Q: What does r²SCAN+U give for Sr2CoHfO6 (P4/mmm)?
A: The on-site magnetic moment m_Co is 2.49 μ_B.

Q: What does r²SCAN give for FeIr5In4 (P4/mmm)?
A: The density of states at the Fermi energy including spin-orbit interaction is 0.36 per eV per atom.

Task: estimate the r²SCAN+rVV10 shifted to the HSE06 gap result for Ho(C2O4)F·4H2O (C2/c) (remark: 4f levels left out).
Answer: optical absorption edge at 1 μm⁻¹ (direct transitions only) 5.80 eV, computed absorption onset relative to the band gap 0.10 eV, optical absorption edge at 10 μm⁻¹ (direct transitions only) 6.54 eV, α_direct at λ = 589 nm 0.00 per μm and photovoltaic efficiency limit of a 0.5 μm film from direct optical transitions 0.0 %

Q: What does r²SCAN+rVV10 give for Cs4GeSe4 (P42/nmc)?
A: The V_zz(Cs) is 5.37 ×10²¹ V/m², the quadrupole asymmetry parameter for cesium is 0.91, the absolute value of the nuclear quadrupole coupling constant of cesium is 0.445 MHz, the highest nuclear quadrupole resonance frequency of cesium is 0.087 MHz, the V_zz(Ge) is 0.87 ×10²¹ V/m² and the quadrupole asymmetry parameter for germanium is 0.00.

Q: What does r²SCAN give for VGaAl2 (I4/mmm)?
A: The interband part of Im ε(ω) at a photon energy of 3 eV is 22 and the interband part of Im ε(ω) at a photon energy of 5 eV is 24.

Task: estimate the r²SCAN shifted to the HSE06 gap result for Ag2PS3 (P21/c).
Answer: optical absorption edge at 1 μm⁻¹ (direct transitions only) 3.12 eV, computed absorption onset relative to the band gap 0.12 eV, optical absorption edge at 10 μm⁻¹ (direct transitions only) 3.57 eV, α_direct at λ = 589 nm 0.00 per μm and photovoltaic efficiency limit of a 0.5 μm film from direct optical transitions 3.2 %

Q: What does r²SCAN give for Sr2Ru2BP2 (C2/m)?
A: The Sr 4d PDOS at E_F (states/eV/Sr atom) is 0.23, the Ru 4d PDOS at E_F (states/eV/Ru atom) is 0.48, the B 2p PDOS at E_F (states/eV/B atom) is 0.16 and the P 3p PDOS at E_F (states/eV/P atom) is 0.25.

Q: What does r²SCAN give for CuAl8 (I4/mmm) (remark: metallic, and in good metals electrons carry most of the heat)?
A: The B/G is 1.98, the longitudinal speed of sound is 7.04 km s⁻¹, the v_t is 3.87 km s⁻¹, the average elastic wave velocity v_m is 4.31 km s⁻¹, the Debye temperature is 516 K and the minimum phonon thermal conductivity is 1.3 W m⁻¹ K⁻¹.

Task: estimate the r²SCAN result for Hf5Mn4Ag (P4/mmm).
Answer: atomic volume 17.4 Å3/atom

Task: estimate the r²SCAN result for Sr2Mg3In4 (Cmce).
Answer: real part of the dielectric function at 633 nm -13 and imaginary part of the dielectric constant at a wavelength of 633 nm 17

Experiment gives KCuCl3 (P21/c) a density of 2.86 g/cm³ (monoclinic).
Task: estimate the r²SCAN result for sanguite (KCuCl3).
Answer: hull distance 0.0 meV atom⁻¹, cohesive energy 3.10 eV atom⁻¹ and ρ_calc 2.86 g/cm^3

Task: estimate the HSE result for CsKTcI6 (P312).
Answer: computed E_gap 2.22 eV

Q: What does r²SCAN give for Ni3InGe2 (P6/mmm)?
A: The mean Bader atomic volume of nickel is 12.2 Å^3, the mean Bader atomic volume of indium is 19.4 Å^3 and the mean Bader atomic volume of germanium is 16.2 Å^3.

Q: What does r²SCAN give for Zr2TiPd4As4 (Pm)?
A: The zirconium 4d occupation number per atom is 3.0, the Zr 4d-band center vs. E_F (occupied states) is -2.95 eV, the titanium 3d occupation number per atom is 2.9, the Ti 3d-band center vs. E_F (occupied states) is -2.16 eV, the palladium 4d occupation number per atom is 9.2 and the Pd 4d-band center vs. E_F (occupied states) is -3.70 eV.

Task: estimate the r²SCAN result for LiTaOsSn (F-43m).
Answer: minimum lithium–tin bond distance d_min 2.74 Å, minimum lithium–tantalum bond distance d_min 2.74 Å and minimum tantalum–osmium bond distance d_min 2.74 Å

Task: estimate the r²SCAN result for Pd8Bi2As (P4/mmm).
Answer: ΔH_f -0.29 eV atom⁻¹

Task: estimate the r²SCAN+rVV10 result for CsICl6 (C2/c).
Answer: ΔH_f -0.89 eV atom⁻¹

Task: estimate the r²SCAN result for ZrTaCo2 (Amm2).
Answer: ω_p 3.92 eV, square root of the mean-square Fermi velocity 3.44 ×10⁵ m/s, ρ·λ 12.2 ×10⁻¹⁶ Ω m², plasma frequency along the direction where it is lowest 3.26 eV, maximum plasma energy ħω_p 4.49 eV and ρλ product along the best axis 9.89 ×10⁻¹⁶ Ω m²

Q: What does r²SCAN give for Ca3Ni4Zn2 (C2/m)?
A: The mean Bader effective charge Q_B of Ca is 1.31 e, the mean Bader effective charge Q_B of Ni is -0.81 e and the mean Bader effective charge Q_B of Zn is -0.35 e.

Q: What does r²SCAN give for Pd2AgSb2 (C2/m)?
A: The spectral reflectance R(λ) at 450 nm is 57 %, the spectral reflectance R(λ) at 550 nm is 62 %, the spectral reflectance R(λ) at 633 nm is 68 % and the spectral reflectance R(λ) at 650 nm is 68 %.

Q: What does r²SCAN give for V6CrNi (Cmmm)?
A: The vanadium 3d occupation number per atom is 4.0, the V 3d-band center vs. E_F (occupied states) is -1.61 eV, the chromium 3d occupation number per atom is 5.3, the Cr 3d-band center vs. E_F (occupied states) is -1.65 eV, the nickel 3d occupation number per atom is 8.7 and the Ni 3d-band center vs. E_F (occupied states) is -2.78 eV.

Q: What does r²SCAN give for Co7Ge3 (C2/m)?
A: The Co 3d PDOS at E_F (states/eV/Co atom) is 0.59, the Ge 4s PDOS at E_F (states/eV/Ge atom) is 0.042 and the Ge 4p PDOS at E_F (states/eV/Ge atom) is 0.18.

Q: What does HSE give for Fe3(BO3)2 (Pnnm)?
A: The size of the largest magnetic moment inside any iron atomic sphere is 3.50 μ_B.

Q: What does r²SCAN+rVV10 give for AgC2O2 (P21/c)?
A: The energy separation ΔE to the next valence band is 0.13 eV.